Task: estimate the DFT-HSE06 result for KBiTi2O6 (R3).
Answer: calculated minimum direct band gap 4.20 eV and ρ_calc 5.90 g/cc
Experiment gives K0.5Bi0.5TiO3 (alloy, P4mm) an optical gap of 3.01 eV (ceramic, direct-gap Tauc plot, UV-visible Tauc plot). Experiment gives K0.5Bi0.5TiO3 (alloy, tetragonal, P4mm) a density of 5.77 g/cm³ (ceramic, 298 K, X-ray density, powder XRD Rietveld).

Q: What does DFT-HSE06 give for ordered chalcopyrite ZnSnP₂?
A: The calculated minimum direct band gap is 1.74 eV and the calculated E_gap with SO coupling is 1.70 eV.
Experiment gives it a band gap of 1.66 eV (chalcopyrite, at Γ) and a band gap of 1.66 eV (298 K, direct).

Q: What does DFT-HSE06 give for FrLaO2 (R-3m)?
A: The calculated minimum direct band gap is 3.82 eV and the ρ_calc is 7.51 g/cc.

Q: What does DFT-HSE06 give for In₂ZrCl₆ (#225)?
A: The calculated minimum direct band gap is 3.91 eV.